{"formula": "Ra2ScAlO5", "sg": "Imma", "xc": "DFT-r2SCAN", "heat of formation [eV atom⁻¹]": -3.3}
{"formula": "ThSn3N", "sg": "P4/nmm", "case": "no spin", "xc": "DFT-r2SCAN", "heat of formation [eV atom⁻¹]": -0.7}